Computed values

an O dangling bond (backed by two Hf) with added H near the interface of amorphous HfO2 on monolayer WSe2, 1.0 Å into the amorphous HfO2 from interface 2; HSE06+D3(BJ) (remark: one site in one model; a lower structure may be missing; not checked against measurements); binding energy (positive if bound) relative to interstitial H 5.3 Å into the amorphous HfO2 (Fermi level at the VBM of monolayer WSe2) 1.02 eV; binding energy (positive if bound) relative to interstitial H 5.3 Å into the amorphous HfO2 (Fermi level at mid-gap of monolayer WSe2) 1.02 eV; binding energy (positive if bound) relative to interstitial H 5.3 Å into the amorphous HfO2 (Fermi level at the CBM of monolayer WSe2) 0.59 eV